Task: estimate the r2SCAN+rVV10 result for Sb substituting for Mo (site 2 of 3) in Mo3Se2Te6Ti (P3m1) (16.7% Sb).
Answer: lattice constant a 3.559 Å, lattice constant c 27.89 Å, mean distance from the doped site to its 6 nearest neighbours 3.014 Å and change in volume per atom 2.269 %